Calculated properties

Task: estimate the r²SCAN result for the rhombohedral ZnBa3O4 (0001) surface (R-3c, rhombohedral).
Answer: E_surf 0.53 J m⁻²

Task: estimate the r2SCAN+rVV10 result for the monoclinic TiN4O12 (100) surface (P21/c, monoclinic).
Answer: E_surf 0.15 J m⁻²

Task: estimate the r²SCAN result for the rhombohedral InY3O6 (21-31) surface (R-3, rhombohedral).
Answer: E_surf 1.34 J m⁻²

Q: What does r²SCAN give for the orthorhombic Rh3Mg2Si (010) surface (Cmmm, orthorhombic)?
A: The E_surf is 1.83 J m⁻².